First-principles data

Calculations on adsorbed SiH4 on Mo(110) with preadsorbed N(CH3)2 at 4.5 per nm² (lateral cell area: 1.12 nm²) with rev-vdW-DF2 (remark: this method missed its lab check on clean surfaces; the layer rearranges into a higher form than its reference, and a lower one may exist; an adsorbed state may be short-lived; it may split as it lands) yield an adsorption energy, with more negative values meaning stronger binding of -1.00 eV and a change in adsorbate binding energy from the clean surface (positive = weakened, negative = strengthened) of 1.45 eV.
With HSE06-D3//r2SCAN+rVV10, we obtain for CH4 adsorption on diamond(100)-(2 × 1) with both dimer atoms each bearing one H (adsorbed without dissociation, 0.99/nm²) (remark: not checked against measurements) an E_ad (negative values indicate attraction to the surface) of -0.12 eV.
Calculations on AlMe2(OiPr) adsorbed on fluorinated α-Al2O3(0001), with 15.3 bridging F per nm² (adsorbed without dissociation, 0.73/nm²) with rev-vdW-DF2//r2SCAN+rVV10 (remark: not checked against measurements; counts from the monomer, though the vapour can be largely dimers) yield an E_ad (negative values indicate attraction to the surface) of -0.42 eV.
Calculations on CO2 adsorbed on the Ru(0001)(2×2)-O surface with O in hcp hollows at 1/4 ML (adsorbed without dissociation, 0.99/nm²) with r2SCAN+rVV10 (remark: not checked against measurements) yield an E_ad (negative values indicate attraction to the surface) of -0.47 eV.
With r2SCAN+rVV10, we obtain for BCl3 precursor or reactant on a dried a-SiO2 film surface with strained, exposed Si and 1.4 free OH/nm² (adsorbed without dissociation, 0.69/nm²) (remark: this method missed its lab check; one small patch, and a learned potential made the glass; the surface is metastable, as it has a lower form; at best metastable, as a reacted form is lower in r2SCAN+rVV10) an E_ad (negative values indicate attraction to the surface) of -0.55 eV.
With RPBE-D3//r2SCAN+rVV10, we obtain for Ta(NMe2)5 adsorbed on Si(111), with one CH3 on each top Si atom (coverage 0.87 per nm², intact) (remark: not checked against measurements) an E_ad (negative values indicate attraction to the surface) of -0.59 eV.
Calculations on SiBr2Cl2 adsorbed on Si-terminated t-WSi2(112) with rev-vdW-DF2 (remark: this method missed its lab check) yield an adsorption energy, with more negative values meaning stronger binding of -0.48 eV and a ΔE_form (ref. HCl(g), SiH4(g), HBr(g), H2(g)) of -3.55 eV.
Calculations on adsorbed SiH3Cl on the Si-terminated (011) facet of IrSi (axes chosen so that b < a < c) with r2SCAN+rVV10//rev-vdW-DF2 (remark: the same calculation in rev-vdW-DF2 missed its lab check; some starts fell apart, so it may be short-lived) yield an adsorption energy, with more negative values meaning stronger binding of -0.46 eV and a formation energy taking SiH4(g), HCl(g) and H2(g) as reference states of -1.25 eV.